First-principles data

We ran GGA-PBEsol on Na2TaNbO6 (space group R3) and found that its electron effective mass m* is 0.75 m_e.
When SrPbHf2O6 (space group P4/mmm, no. 123) is calculated with DFT-LDA (remark: doubtful), the electron effective mass m* is 0.46 m_e.
We ran rSCAN on TaNb2VO10 (space group Pm, no. 6) and found that its electron effective mass m* is 1.99 m_e.
When NaMnBi (space group P4/nmm, no. 129) (-1.5% biaxial strain in the (110) plane) is calculated with DFT-LDA (remark: doubtful: the gap is so narrow that the bands may be inverted), the electron effective mass m* is 1.25 m_e.
We ran r2SCAN meta-GGA on K4AgAuBi2 (space group C2/m, no. 12) (+1% biaxial strain in the (100) plane, other dimensions held) (remark: doubtful) and found that its electron effective mass m* is 0.26 m_e.
We ran r2SCAN+D3(BJ) on InGaSe2 (space group P-6m2, no. 187) (+1.6% biaxial strain in the (0001) plane) and found that its electron effective mass m* is 0.12 m_e.
We ran r2SCAN meta-GGA on W4S5Se3 (space group Pm, no. 6) (+0.5% biaxial strain in the (001) plane) and found that its electron effective mass m* is 0.43 m_e.
When AlB2N2P (space group P3m1, no. 156) is calculated with r2SCAN meta-GGA, the electron effective mass m* is 0.40 m_e.
We ran r2SCAN+D3(BJ) on SnSiGe2O8 (space group P2/m, no. 10) (+2.25% shear strain between [001] and [010]) (remark: doubtful: the differences between the cells may be largely numerical noise or rounding) and found that its electron effective mass m* is 0.26 m_e.
We ran r2SCAN meta-GGA on HgInGaTe4 (space group I-4) (+1.5% biaxial strain in the (001) plane) and found that its electron effective mass m* is 0.12 m_e.
We ran GGA-PBEsol on Al5InN6 (space group P2/m) (remark: doubtful) and found that its electron effective mass m* is 0.37 m_e.
We ran GGA-PBEsol on CuCoTiO4 (space group Imma, no. 74) (remark: doubtful) and found that its electron effective mass m* is 1.36 m_e.
When ScInN2 (space group R-3m, no. 166) is calculated with GGA-PBE (remark: doubtful), the electron effective mass m* is 0.22 m_e.
When wurtzite BP is calculated with DFT-LDA, the electron effective mass m* is 0.34 m_e. In experiments on BP (zincblende, F-43m), the electron mass is 0.67 m_e (300 K).
When Sn2GeSeTe2 (space group P3m1, no. 156) (+0.5% biaxial strain in the (0001) plane) is calculated with DFT-LDA (remark: doubtful: the gap is so narrow that the bands may be inverted), the electron effective mass m* is 0.11 m_e.
When Li2MgSb2O7 (space group I4/mmm, no. 139) (at 12 GPa) is calculated with GGA-PBE (remark: doubtful), the electron effective mass m* is 0.42 m_e.
We ran GGA-PBEsol on vacancy-ordered double perovskite Cs2SnCl6 (space group Fm-3m) and found that its electron effective mass m* is 0.55 m_e.
When CoGa2O4 (space group Fd-3m, no. 227) (-1% uniaxial strain along [110]) is calculated with GGA-PBE, the electron effective mass m* is 0.34 m_e.
When CsLiTeO4 (space group I-4, no. 82) is calculated with GGA-PBE, the electron effective mass m* is 0.77 m_e.
We ran SCAN on InAlCdO4 (space group R3m, no. 160) and found that its electron effective mass m* is 0.25 m_e.
When In2Ga2SeTe3 (space group Fmm2, no. 42) (-1.5% biaxial strain in the (100) plane) is calculated with r2SCAN meta-GGA (remark: doubtful: the gap is so narrow that the bands may be inverted), the electron effective mass m* is 0.20 m_e.
When GaB3P4 (space group Cm, no. 8) is calculated with r2SCAN meta-GGA, the electron effective mass m* is 0.33 m_e.
We ran GGA-PBE on Sc6AlN7 (space group C2/m, no. 12) (remark: doubtful: the gap is so narrow that the bands may be inverted) and found that its electron effective mass m* is 0.25 m_e.
When HfGeO4 (space group Pc) is calculated with WC, the electron effective mass m* is 0.55 m_e.